{"compound": "hydroxylated α-Al2O3(0001), with 15.3 bridging OH per nm²", "system": "O atom (in C4H10AlO4; bonded to 2 O) of the adsorbed product of the step O-AlMe(OiPr)* + O3 → O-Al(OiPr)(OOOMe)* (earlier: AlMe2(OiPr) monomer binds at O-H and loses Me as CH4), coverage 0.73 per nm²", "method": "PBEsol ΔSCF on r2SCAN+rVV10 geometries", "remark": "its lab check passed, but had no case like this; the product may have lower forms; less sure, as electrons probably drifted into a level that the hole pulls down", "core-level O 1s binding energy (from the vacuum level of the adsorbate-free surface, calibrated to one measured line) [eV]": 538.73, "core-level O 1s binding-energy shift (relative to the substrate's own line) [eV]": 4.39}
{"compound": "bare GaAs (110) substrate", "system": "O atom (bonded to H and C) of intact adsorbed HCOOH, coverage 0.74 per nm²", "method": "r2SCAN ΔSCF on r2SCAN+rVV10 geometries", "remark": "its lab check passed, but had no case like this; less sure, as electrons probably drifted into a level that the hole pulls down", "core-level O 1s binding energy (from the vacuum level of the adsorbate-free surface, calibrated to one measured line) [eV]": 539.12}
{"compound": "hydroxylated β-Ga₂O₃(010) surface with 5.8 terminal and 5.8 bridging OH groups per nm²", "system": "surface O atom (bonded to H and Ga, and to Ti of the adsorbate; 0.4 Å below the adsorbate-free surface's top heavy atom; one of 2 alike) beside the adsorbed product of the step O-H* + TiCl4 → O-TiCl3* + HCl, coverage 0.73 per nm²", "method": "PBEsol ΔSCF on r2SCAN+rVV10 geometries", "remark": "its lab check passed, but had no case like this; the product may have lower forms", "core-level O 1s binding energy (from the vacuum level of the adsorbate-free surface, calibrated to one measured line) [eV]": 537.26, "core-level O 1s binding-energy shift (relative to the substrate's own line) [eV]": 1.49}
{"compound": "La₂O₃(0001) (hexagonal, hydroxylated, 10.0 OH/nm²)", "system": "surface O atom (bonded to 2 H and 2 La; donating an H bond to F, donating an H bond to O; 0.2 Å above the adsorbate-free surface's top heavy atom) beside intact adsorbed MoF6, coverage 0.83 per nm²", "method": "r2SCAN ΔSCF on r2SCAN+rVV10 geometries", "remark": "its lab check passed, but had no case like this; one of several forms of this termination; the surface is metastable, as it has a lower form; a bond of the surface opens; a little less sure, as it converged slowly", "core-level O 1s binding energy (from the vacuum level of the adsorbate-free surface, calibrated to one measured line) [eV]": 536.43}
{"compound": "amorphous HfO2 with 6.7 OH per nm²", "system": "surface O atom (bonded to 2 Hf, and to Hf of the adsorbate; 0.8 Å below the adsorbate-free surface's top heavy atom) beside reacted Hf(NEtMe)4 (turned into C12H33HfN4 (with H from the slab, on O)), coverage 0.42 per nm²", "method": "PBEsol ΔSCF on r2SCAN+rVV10 geometries", "remark": "its lab check passed, but had no case like this; one small patch, and a learned potential made the glass; other products may be lower", "core-level O 1s binding energy (from the vacuum level of the adsorbate-free surface, calibrated to one measured line) [eV]": 534.57, "core-level O 1s binding-energy shift (relative to the substrate's own line) [eV]": 0.05}
{"compound": "(101) face of alpha-cristobalite SiO₂ carrying 4.9 hydroxyls per square nanometre as single silanols", "system": "surface O atom (bonded to Si, and to Al of the adsorbate; 0.4 Å below the adsorbate-free surface's top heavy atom) beside the adsorbed product of the step O-AlEt2* → O-AlHEt* + CH2=CH2 (earlier: AlEt3 monomer binds at O-H and loses Et as C2H6), coverage 0.61 per nm²", "method": "r2SCAN ΔSCF on r2SCAN+rVV10 geometries", "remark": "its lab check passed, but had no case like this; the product may have lower forms", "core-level O 1s binding energy (from the vacuum level of the adsorbate-free surface, calibrated to one measured line) [eV]": 536.65, "core-level O 1s binding-energy shift (relative to the substrate's own line) [eV]": -1.32, "initial-state part of the O 1s shift (relative to the substrate's own line) [eV]": -1.19, "final-state (screening) part of the O 1s shift (relative to the substrate's own line) [eV]": -0.13}
{"compound": "(OH + H)/Si₀.₅Ge₀.₅(100) (Si–OH and Ge–H on each dimer, alternate sides of the row)", "system": "O atom (bonded to Ru; one of 2 alike) of intact adsorbed RuO4, coverage 0.82 per nm²", "method": "r2SCAN ΔSCF on r2SCAN+rVV10 geometries", "remark": "its lab check passed, but had no case like this; one random arrangement of the alloy; at best metastable, as a reacted form is lower; a bond of the surface opens; less sure, as electrons probably drifted into a level that the hole pulls down", "core-level O 1s binding energy (from the vacuum level of the adsorbate-free surface, calibrated to one measured line) [eV]": 534.94}
{"compound": "clean Co(0001) surface", "system": "O atom (bonded to Mo, and to 3 Co of the surface) of intact adsorbed MoOCl4, coverage 1.19 per nm²", "method": "r2SCAN ΔSCF on r2SCAN+rVV10 geometries", "remark": "its lab check passed, but had no case like this; at best metastable, as a reacted form is lower", "core-level O 1s binding energy (from the Fermi level, calibrated to one measured line) [eV]": 530.43}